SrGaAlS4 in P4/nbm by GGA-PBEsol => low-frequency dielectric constant 9.1
SrCa2PbSe4 in P2/m by GGA-PBEsol => low-frequency dielectric constant 18.2
RaSrBr4 in R-3m by GGA-PBEsol => low-frequency dielectric constant 8.5
Na2SrPbI6 in R3 by r²SCAN => low-frequency dielectric constant 9.1
BaBiO2I in I4mm, +2.25% shear strain between [100] and [001] by r²SCAN => low-frequency dielectric constant 26.4
MgPb3Se3Te in R3m by GGA-PBEsol => low-frequency dielectric constant 25.0
ScGaAlN3 in I4mm by GGA-PBEsol (remark: doubtful) => low-frequency dielectric constant 63.6
RbKAuAs in P21/m, -2.25% biaxial strain in the (010) plane, other dimensions held by GGA-PBEsol (remark: doubtful) => low-frequency dielectric constant 12.1
arsenious oxide (As2O3) in P31c, at 7.5 GPa by r²SCAN => low-frequency dielectric constant 12.3; vs experiment: As2O3 (senarmontite type, Fd-3m) at ambient pressure: static permittivity 3.3
yttrium selenide fluoride (YSeF) in P63mc, on the lattice of BiSeF by GGA-PBEsol => low-frequency dielectric constant 17.1
K3PSe3S in Cm by r²SCAN => low-frequency dielectric constant 8.3
CsKPdCl4 in Pmmm, +3% biaxial strain in the (001) plane by r²SCAN => low-frequency dielectric constant 5.1
ScAsO3 in R3m by GGA-PBEsol => low-frequency dielectric constant 10.0
AgCs2GaF6 in P-3m1, on the lattice of AgTl2GaF6 by GGA-PBEsol => low-frequency dielectric constant 6.9
CuPN2 in I-42d, -1.6% biaxial strain in the (110) plane by GGA-PBEsol => low-frequency dielectric constant 10.9
SnZrI5Cl in P1 by GGA-PBEsol => low-frequency dielectric constant 34.6
ordered Na0.5Li0.5SnBr3 in R3 by GGA-PBEsol => low-frequency dielectric constant 23.4
α-TeO2 in P41212 by r²SCAN => low-frequency dielectric constant 21.2; vs experiment: static permittivity 23.44 (single crystal)
K3F2Br in Immm, +4.5% uniaxial strain along [100] by GGA-PBEsol => low-frequency dielectric constant 6.5
ordered Ba2MgSb1.5As0.5 in Cm by r²SCAN (remark: doubtful) => low-frequency dielectric constant 15.5
NaLuRuH6 in F-43m, +6.75% shear strain between [110] and [001] by r²SCAN => low-frequency dielectric constant 12.8
LaBS3 in C2/m by r²SCAN => low-frequency dielectric constant 17.9
Be3HgS2Se2 in Fmm2 by GGA-PBEsol => low-frequency dielectric constant 10.4
Mg3Te2S in Cc by r²SCAN => low-frequency dielectric constant 7.2
In3GaTeS3 in Pm by r²SCAN => low-frequency dielectric constant 16.1
MgB2GeN4 in I-42m by GGA-PBEsol => low-frequency dielectric constant 11.3
PbBi2ZrO6 in R3 by GGA-PBEsol => low-frequency dielectric constant 45.7
ZnCd2S2Se in Imm2 by r²SCAN => low-frequency dielectric constant 9.4
ZrTiPt2Si2 in P-4m2, -2.4% biaxial strain in the (100) plane by GGA-PBEsol (remark: doubtful) => low-frequency dielectric constant 21.6
ordered In0.25Ga0.5Al0.25P in Cm by GGA-PBEsol => low-frequency dielectric constant 12.5
Cs2PbZnF6 in Fm-3m by GGA-PBEsol => low-frequency dielectric constant 12.9
NiAs-type MgTe in P63/mmc, +1.5% shear strain between [1-100] and [11-20] by GGA-PBEsol => low-frequency dielectric constant 18.9; vs experiment: unstrained MgTe (β, wurtzite, P63mc): static permittivity 6.1